DFT results

ZrLu₂O₅ (No. 15), (112̄) face by r²SCAN => ionisation energy 6.48 eV